KMgBi (P4/nmm), 4 GPa by PBEsol => volume 29 Å³ per atom
BaCaZnTe3 (Cmcm), +6.75% shear, axes [001] and [100] by PET-OMat-S (machine-learned potential) => energy relative to the unstrained cell 8.308 meV/atom, shear stress 1.142 GPa
Zr3Se5Te (P3m1) by r2SCAN+rVV10 => formation energy -1.5 eV per atom
InGa5P6 (R3) by MS-PBEl => volume 21 Å³ per atom
Ta3W2Nb (P4/mmm) by r2SCAN => volume 17 Å³ per atom
Ir3In (I4/mmm) by PBEsol => volume 15 Å³ per atom
NiGeO3 (R-3) by r2SCAN (remark: doubtful) => hole mass (harmonic mean over directions) 4.049 m_e
KCO3 (R-3c) by SevenNet-l3i5 (machine-learned potential) => bulk modulus 16 GPa